formula, space group, case, theory, remark, result
orthorhombic lead zirconium oxide, -, "O-site Se (Se(O)), 4f position with 2 nearest-neighbour Zr atoms (mean distance 2.05 Å), μ set by the pure elements", HSE06, a lower state may be missing; not checked against measurements, defect formation energy at mid-gap 3.92 eV; stable charge state q at midgap EF 0.00 e; charge-state 0 formation energy (EF at the VB maximum) 3.92 eV; charge-state -4 formation energy (EF at the VB maximum) 18.47 eV
cubic Ga₃AlP₄, P4̄3m, "Cu interstitial defect (Cuᵢ), ordered compound, μi set to the pure elements", r²SCAN with HSE06 band edges, a lower state may be missing; not checked against measurements, defect formation energy at mid-gap 1.55 eV; stable charge state q at midgap EF 1 e